First-principles data

[PBEsol] Co2Ni3(110) surface in I4/mmm, No. 139, 6.9 Å slab: theoretical band gap = 0.0 eV
[HISS] Au2Sn3(10-10) surface in R-3c, No. 167, 8.4 Å slab: theoretical band gap = 0.0 eV
[HSE06] MgHg4STe4(100) surface in Imm2, No. 44, 9.1 Å slab: theoretical band gap = 1.2 eV
[HSE06] CoNi2Cu in P4/mmm, No. 123: theoretical band gap = 0.0 eV
[HSE06] SrCuBiSe3 in P21/m, (010) surface, 6.1 Å film: theoretical band gap = 1.4 eV
[r²SCAN+SOC] W5Mo3 in R32, (10-10) surface, 4.1 Å film: theoretical band gap = 0.0 eV
[HSE06] Pd6Ge2S in P-62m, (10-10) surface, 6.0 Å film: theoretical band gap = 0.0 eV
[LDA] In2Al3P3Sb2(11-20) surface in R3m, No. 160, 6.2 Å slab: theoretical band gap = 0.3 eV
[r²SCAN0] MgHgPb2As4 in C2, No. 5 (remark: doubtful: the run may have ended in a false, metastable or unconverged electronic or spin state): theoretical band gap = 0.6 eV
[HISS] MnFeAs(10-10) surface in P-62m, No. 189, 16.1 Å slab: theoretical band gap = 0.0 eV
[PBEsol] AgCu2Al(110) surface in P4mm, No. 99, 8.7 Å slab: theoretical band gap = 0.0 eV
[rev-vdW-DF2] H8N2IBr in P4mm, No. 99: theoretical band gap = 3.7 eV
[HSE06] Ca2Pd2Cu in Fdd2, (100) surface, 4.8 Å film: theoretical band gap = 0.0 eV
[HSE06] Ti2RhNiSb2 in R3m, No. 160: theoretical band gap = 0.0 eV
[HSE06] PtAu5Cu6(001) surface in Immm, No. 71, 11.8 Å slab: theoretical band gap = 0.0 eV
[HISS] ZnO (zinc oxide) in R3m, No. 160: theoretical band gap = 3.4 eV; vs experiment: ZnO (hexagonal): band gap 3.2 eV (300 K, direct)